## (0001) Ce$_{4}$Rh$_{11}$Sr$_{2}$ surface in P$\bar{3}$m1, #164
PBE results
surface energy: 0.3 J/m2

## zeolitic SiO$_{2}$ (framework code ATS, P = 8 bar, T = 300 K), CF$_{4}$ as the sole adsorbate
VASP (rev-vdW-DF2) results
barrier through the crystal: 1.97 RT